Calculations on Bi4Se7S in Cm (-1.6% uniaxial strain along [010]) with HSE06+D3(BJ) yield a theoretical smallest direct gap of 1.328 eV.

With HSE06 hybrid DFT, we obtain for monoclinic Sr3Ca3HfO8 (strontium calcium hafnium oxide) in C2/m ([001] axis strained uniaxially by -2%) a theoretical smallest direct gap of 5.500 eV, an energy relative to the unstrained cell of 3.362 meV/atom and a uniaxial stress, positive in tension of -3.247 GPa.

Calculations on rhombohedral SrGeBr6 in R-3m with r²SCANh yield a theoretical smallest direct gap of 1.597 eV.

Calculations on InGa2Al3Sb6 in R3 with mBJ yield a theoretical smallest direct gap of 0.886 eV.

With r2SCAN meta-GGA, we obtain for monoclinic GaAl2InSb3As in Pm (+2% biaxial strain parallel to (001)) (remark: doubtful: the gap is so narrow that the bands may be crossed or inverted) a theoretical smallest direct gap of 0.055 eV.

Calculations on tetragonal Ca4ZnO5 (calcium zinc oxide) in I4 (+1% biaxial strain parallel to (001)) with DFT (PBEsol) yield a theoretical smallest direct gap of 3.150 eV.

With HSE06 hybrid DFT, we obtain for rhombohedral AlGa4BN6 in R3 a theoretical smallest direct gap of 4.066 eV and a hole mass (harmonic mean over directions) of 0.724 m_e.

With HSE06+D3(BJ), we obtain for triclinic C8H14O4 in P1 (+1% biaxial strain parallel to (010)) a theoretical smallest direct gap of 6.899 eV and a hole mass (harmonic mean over directions) of 2.981 m_e.